| Crystal | System | Functional | Remark | Core-level N 1s binding-energy shift (relative to N bonded to 2 C and Hf in gaseous Hf(NEtMe)4, after adding the adsorbate-free surface's work function) [eV] |
|---|---|---|---|---|
| Ru(0001)-p(2×2)-O (θ = 1/4, hcp sites) | N atom (bonded to 2 C and Hf, and to Ru of the surface; one of 2 alike) of intact adsorbed Hf(NEtMe)4, coverage 0.57 per nm² | PBEsol ΔSCF on r2SCAN+rVV10 geometries | not checked against measurements | 0.49 |